r²SCAN run on (010)-oriented HgK2Cl4 surface (C2/m, no. 12), film thickness 6.2 Å finished: electron affinity (EA) = 3.31 eV
HSE12s run on (100)-oriented VBaAs2O8 surface (C2/m, no. 12), film thickness 8.2 Å (remark: doubtful: this k-mesh is coarse for a metal) finished: electron affinity (EA) = 5.52 eV
rev-vdW-DF2 run on Zr2HfS3Se3 (Cm, no. 8), ultrathin sheet, N = 2 layers (remark: doubtful) finished: electron affinity (EA) = 5.33 eV
r2SCAN+rVV10 run on (11-20)-oriented beta-strontium cyanamide surface (R-3m, no. 166), film thickness 7.9 Å finished: electron affinity (EA) = 1.27 eV
GGA-PBEsol run on (11-20)-oriented In4CdP4Se surface (R3m, no. 160), film thickness 4.2 Å finished: electron affinity (EA) = 3.68 eV
r2SCAN+D4 run on (100)-oriented Zn5MgO6 surface (C2/m, no. 12), film thickness 6.4 Å finished: electron affinity (EA) = 3.64 eV
r²SCAN run on (110)-oriented Ag2GeS2Se surface (Cmc21, no. 36), film thickness 12.0 Å finished: electron affinity (EA) = 4.52 eV
BEEF-vdW run on (010)-oriented Sn2Te5 surface (C2/m, no. 12), film thickness 8.6 Å finished: electron affinity (EA) = 4.25 eV
BEEF-vdW run on (010)-oriented sodium gallate surface (Pna21, no. 33), film thickness 3.6 Å finished: electron affinity (EA) = 3.46 eV
GGA-PBEsol run on In3Ga2Sb5 (I-4m2), (100) surface, 4.5 Å film finished: electron affinity (EA) = 4.05 eV
TASK run on SrSnS2 (Cm), (010) surface, 8.8 Å film finished: electron affinity (EA) = 1.76 eV
HISS run on ZrP2O6F2, F-site Cl in a sheet, 1 out of 6 (remark: doubtful) finished: electron affinity (EA) = 2.60 eV
HSE run on Cr2AgS4 (C2/m), (001) surface, 10.5 Å film (remark: doubtful) finished: electron affinity (EA) = 4.76 eV
GGA-PBEsol run on AlSCl, neutral vacant S site in a sheet, periodic cell with 36 atoms (remark: doubtful) finished: electron affinity (EA) = 5.14 eV
GGA-PBEsol run on (11-20)-oriented InZnPS surface (R3m, no. 160), film thickness 12.0 Å finished: electron affinity (EA) = 4.02 eV
HISS run on GaBNP, neutral Ga antisite on the B site in a sheet, periodic cell with 32 atoms finished: electron affinity (EA) = 3.60 eV